Simulation summary

Task: estimate the MACE-MPA-0 (machine-learned potential) result for Bi4Rh2Mg (R-3m).
Answer: minimum optical phonon frequency ω_min at the Γ point (imaginary modes negative) 40.43 cm-1

Task: estimate the SevenNet-l3i5 (machine-learned potential) result for AcHO2 (P21) (remark: doubtful).
Answer: minimum optical phonon frequency ω_min at the Γ point (imaginary modes negative) 86.77 cm-1

Q: What does EAM (force field) give for AuWTa (P4/nmm) (remark: doubtful: it relaxed to a cell whose proportions differ from the given one's by over 8%)?
A: The minimum optical phonon frequency ω_min at the Γ point (imaginary modes negative) is 66.31 cm-1.

Q: What does DFT (PBEsol) give for Ni6Sc2Si (C2/m)?
A: The minimum optical phonon frequency ω_min at the Γ point (imaginary modes negative) is 93.16 cm-1.

Q: What does PET-OMat-S (machine-learned potential) give for Co5Ta (Cmmm)?
A: The minimum optical phonon frequency ω_min at the Γ point (imaginary modes negative) is 128.2 cm-1.

Q: What does PET-OMAD-S (machine-learned potential) give for LiSbS (P21/m)?
A: The minimum optical phonon frequency ω_min at the Γ point (imaginary modes negative) is 36.12 cm-1.

Q: What does DFT (PBEsol) give for Mo6Cr7 (R-3m)?
A: The minimum optical phonon frequency ω_min at the Γ point (imaginary modes negative) is 94.08 cm-1.

Q: What does PET-MAD-S 1.6 (machine-learned potential) give for Sc5Se4S (Immm)?
A: The minimum optical phonon frequency ω_min at the Γ point (imaginary modes negative) is 70.51 cm-1.

Task: estimate the PET-OMat-S (machine-learned potential) result for Zn3CuSc3Si2 (P-62m).
Answer: minimum optical phonon frequency ω_min at the Γ point (imaginary modes negative) 125.2 cm-1

Q: What does MACE-MPA-0 (machine-learned potential) give for LaSbO4 (I41/a)?
A: The minimum optical phonon frequency ω_min at the Γ point (imaginary modes negative) is 67.66 cm-1.

Task: estimate the DFT (PBEsol) result for AuNiY (P21/c).
Answer: minimum optical phonon frequency ω_min at the Γ point (imaginary modes negative) 64.34 cm-1

Q: What does PET-OMat-S (machine-learned potential) give for Al3Cu4 (R3m)?
A: The minimum optical phonon frequency ω_min at the Γ point (imaginary modes negative) is 60.12 cm-1.

Task: estimate the DFT (PBEsol) result for Co2IrTi3 (P4/mmm).
Answer: minimum optical phonon frequency ω_min at the Γ point (imaginary modes negative) 84.24 cm-1

Q: What does MACE-MPA-0 (machine-learned potential) give for YLaO2Te (I4mm)?
A: The minimum optical phonon frequency ω_min at the Γ point (imaginary modes negative) is 53.27 cm-1.

Task: estimate the DFT (PBEsol) result for Sc5BiSe4 (Immm).
Answer: minimum optical phonon frequency ω_min at the Γ point (imaginary modes negative) 46.63 cm-1

Q: What does SevenNet-0 (machine-learned potential) give for Ag7Pd5 (C2/m)?
A: The minimum optical phonon frequency ω_min at the Γ point (imaginary modes negative) is 44.57 cm-1.

Q: What does PET-OMAD-S (machine-learned potential) give for In2Al3P2As3 (C2)?
A: The minimum optical phonon frequency ω_min at the Γ point (imaginary modes negative) is 68.65 cm-1.

Q: What does DFT (PBEsol) give for MnTlAsI6 (P312)?
A: The minimum optical phonon frequency ω_min at the Γ point (imaginary modes negative) is 23.09 cm-1.

Q: What does DFT (PBEsol) give for IrMnCrSi (F-43m) (remark: doubtful)?
A: The minimum optical phonon frequency ω_min at the Γ point (imaginary modes negative) is 232.2 cm-1.

Q: What does PET-OMat-S (machine-learned potential) give for Ga4InAs4Sb (Cm)?
A: The minimum optical phonon frequency ω_min at the Γ point (imaginary modes negative) is 50.62 cm-1.

Task: estimate the DFT (PBEsol) result for RhRu5Ta6 (C2/m).
Answer: minimum optical phonon frequency ω_min at the Γ point (imaginary modes negative) -48.12 cm-1

Q: What does DFT (PBEsol) give for Ag2ZnIn (I4/mmm)?
A: The minimum optical phonon frequency ω_min at the Γ point (imaginary modes negative) is 79.62 cm-1.

Q: What does PET-OMat-S (machine-learned potential) give for CoLaSr (Cmcm)?
A: The minimum optical phonon frequency ω_min at the Γ point (imaginary modes negative) is 43.08 cm-1.

Q: What does PBEsol+D3(BJ) give for CsRbHCl (R3m)?
A: The minimum optical phonon frequency ω_min at the Γ point (imaginary modes negative) is 57.19 cm-1.

Task: estimate the PET-MAD-S 1.6 (machine-learned potential) result for Al4PdSi (I41/amd).
Answer: minimum optical phonon frequency ω_min at the Γ point (imaginary modes negative) 133.6 cm-1

Task: estimate the DFT (r2SCAN) result for NiCo5Fe6 (P-3m1).
Answer: minimum optical phonon frequency ω_min at the Γ point (imaginary modes negative) 105.0 cm-1

Q: What does rVV10 give for Sn2ZrSe6 (P-31m) (remark: doubtful: it relaxed to a cell whose proportions differ from the given one's by over 8%)?
A: The minimum optical phonon frequency ω_min at the Γ point (imaginary modes negative) is -31.05 cm-1.

Task: estimate the DFT (PBEsol) result for FeRu2V5 (I4/mmm).
Answer: minimum optical phonon frequency ω_min at the Γ point (imaginary modes negative) 177.0 cm-1

Q: What does DFT (PBEsol) give for Zn5Pd6Fe (C2/m)?
A: The minimum optical phonon frequency ω_min at the Γ point (imaginary modes negative) is 55.79 cm-1.

Q: What does PET-OMat-S (machine-learned potential) give for AgY2Se (Cmcm)?
A: The minimum optical phonon frequency ω_min at the Γ point (imaginary modes negative) is 45.94 cm-1.

Q: What does DFT (PBEsol) give for ZnAu3Y4 (P4/mmm)?
A: The minimum optical phonon frequency ω_min at the Γ point (imaginary modes negative) is 42.77 cm-1.

Q: What does SevenNet-l3i5 (machine-learned potential) give for TaYN2O (Pnma)?
A: The minimum optical phonon frequency ω_min at the Γ point (imaginary modes negative) is -102.6 cm-1.